Simulation summary

DFT (r2SCAN) gives O vacancy close to the Ge(111)/GeO<sub>2</sub> interface (d = 3.0 Å into a-GeO<sub>2</sub> from interface 1, 2 Ge nearest neighbors, E<sub>F</sub> − E<sub>V</sub>(Ge) = 0, O<sub>2</sub>-molecule chemical potential) (remark: one site in one model; not checked against measurements) an E<sub>form</sub>(q = +1) of 5.04 eV and an E<sub>form</sub>(q = 0) of 3.11 eV.
PBEsol ΔSCF on r2SCAN+rVV10 geometries predicts that an N atom (in C8H26N4Zr; bonded to 2 C and Zr; one of 2 alike) of reacted Zr(NMe2)4 (turned into C8H26N4Zr (with H2 from the slab, on O)) on hydroxylated m-HfO<sub>2</sub>(-111) surface with terminal OH, bridging OH and H<sub>2</sub>O coverages of 2.3, 2.3 and 2.3 nm⁻² (coverage 0.76 × 10¹⁴ cm⁻²) (remark: its lab check passed, but had no case like this; other products may be lower) has a N 1s binding energy (referenced to the vacuum level of the adsorbate-free surface, calibrated to one measured line) of 403.60 eV.
PBEsol on HSE06 geometries gives Ca on the Si site in 4H-carborundum (space group P6<sub>3</sub>mc) (4H polytype, charge 0, spin 1, on the quasi-cubic site of Si, about Cs symmetry, nucleus: Ca with 5 C at 2.23 to 2.89 Å, part of the defect, 2.24 Å from the atom with the most spin) (remark: rough, as it's sensitive to the k-mesh; the isotropic part lacks core polarization) a ⁴³Ca Fermi contact coupling of 0.58 MHz and an anisotropic ⁴³Ca hyperfine constant b (A∥ = a + 2b) of 3.89 MHz.
PBE0-D3(BJ)//ωB97X-D3(BJ) predicts that the gas-phase reaction SiF<sub>4</sub> + H<sub>2</sub>O<sub>2</sub> → SiF<sub>3</sub>OOH + HF has a reaction enthalpy ΔH<sub>r</sub> (298 K) of 51.6 kJ/mol.
r2SCAN molecular dynamics predicts that the recoil ejection of Rh from the surface of Rh(111) without adsorbates (outermost Rh pushed directly away from the surface along its normal, 9 Rh-Rh bonds holding it, 0.75 nm² cell at 0 K) (remark: this method missed its lab check on differences between elements' cohesive energies; from the kinematics of one elastic head-on hit from behind, so not a sputtering threshold) has a kinematic minimum of the He ion energy for producing the threshold recoil of 49.8 eV, a kinematic minimum of the Ne ion energy for producing the threshold recoil of 13.1 eV, a kinematic minimum of the Ar ion energy for producing the threshold recoil of 8.91 eV, a kinematic minimum of the Kr ion energy for producing the threshold recoil of 7.25 eV, a kinematic minimum of the Xe ion energy for producing the threshold recoil of 7.28 eV and a threshold electron energy for knock-on ejection of 267 keV.
hybrid DFT (HSE06) predicts that the complex formed by C on the B site and a missing B atom in c-boron nitride (charge +1, spin 3/2, about Cs symmetry, nucleus: N with 1 C at 1.45 Å and 2 B at 1.56 Å, 2.82 Å from the atom with the most spin) has an integrated p spin density inside the atomic PAW sphere of 0.292 electrons.
G0W0@ωB97X-D3(BJ)//ωB97X-D3(BJ) predicts that gaseous HfCl4(NMe3) (name: tetrachloro(trimethylamine)hafnium) (remark: not checked against measurements) has a binding energy of occupied level 13, counted from the highest, with levels of like energy grouped of 17.6 eV, a binding energy of occupied level 14, counted from the highest, with levels of like energy grouped of 21.0 eV, a binding energy of occupied level 15, counted from the highest, with levels of like energy grouped of 23.8 eV, a binding energy of occupied level 16, counted from the highest, with levels of like energy grouped of 24.0 eV, a binding energy of occupied level 17, counted from the highest, with levels of like energy grouped of 24.4 eV and a binding energy of occupied level 18, counted from the highest, with levels of like energy grouped of 29.9 eV.
binary-encounter-Bethe (BEB) theory on Hartree-Fock orbitals with an ωB97M-V threshold predicts that gaseous Ru(O)H (name: hydridooxoruthenium) (remark: not checked against measurements) has an electron collisional ionisation rate coefficient in a Maxwellian plasma with kT_e = 2 eV of 2.8e-16 m³/s, an electron collisional ionisation rate coefficient in a Maxwellian plasma with kT_e = 3 eV of 1.9e-15 m³/s, an electron collisional ionisation rate coefficient in a Maxwellian plasma with kT_e = 5 eV of 1.1e-14 m³/s and an electron collisional ionisation rate coefficient in a Maxwellian plasma with kT_e = 10 eV of 5.2e-14 m³/s.
ωB97M-V/SMD//B3LYP-D4 predicts that aqueous Si–Si hydrolysis of the silicon model cluster Si(SiH<sub>3</sub>)F<sub>2</sub>–SiH<sub>3</sub> (6 additional explicit water molecules, pure water, associative mechanism) (remark: this method missed its lab check; in ωB97M-V/SMD it lies below a neighboring minimum, so is no barrier from that side) has a free energy of the third transition state (2 hydrogen transfers) relative to the isolated reactants at 25 °C of 60.6 kJ/mol.
DD-r2SCAN predicts that Sn on Ga's site next to a vacancy of Ga in InGaZnO4 (space group P2/m) (with its cations ordered, net spin 2 μB at charge 0 and 1 μB at charge -1) (remark: one charge is never the lowest (negative U); the spin is unsure; such values missed their lab check) has a FWHM at 0 K of the luminescence from electron capture by a centre of charge 0 of 0.51 eV and an emission bandwidth at 0 K for hole capture by a center of charge -1 of 0.39 eV.
ωB97M-V/SMD//B3LYP-D4 predicts that the intermediate in the aqueous cleavage of the Si-F bond of Si(OH)3-F by water (no further explicit waters, etchant at 1 mol/L, associative path; at this point: adduct) has a Wiberg index of the scissile Si–F bond to the leaving group of 0.54, an intrinsic atomic orbital partial charge on the central silicon atom of 1.95 e and a leaving F atom charge (IAO) of -0.63 e.
transition-state theory with Eckart tunneling on PW6B95-D3(BJ)//ωB97X-D3(BJ) (ωB97X-V for some structures) gives the vapor-phase conversion of RuCl₂(CO)₂ into Ru(SiH₂Cl)Cl₃(CO)₂ via SiH₂Cl₂ oxidative addition (remark: the same calculation in ωB97M-V missed its lab check on rates; a lower saddle may exist; needs a change of spin, so may be far slower; may be far slower at low pressure; a path in another spin may be far faster) a common logarithm of the limiting high-pressure second-order rate constant in cm³/(molecule·s) at 100 °C via the triplet pathway of -34.8, a common logarithm of the limiting high-pressure second-order rate constant in cm³/(molecule·s) at 200 °C via the triplet pathway of -30.5, a common logarithm of the limiting high-pressure second-order rate constant in cm³/(molecule·s) at 300 °C via the triplet pathway of -27.6 and a common logarithm of the limiting high-pressure second-order rate constant in cm³/(molecule·s) at 400 °C via the triplet pathway of -25.6.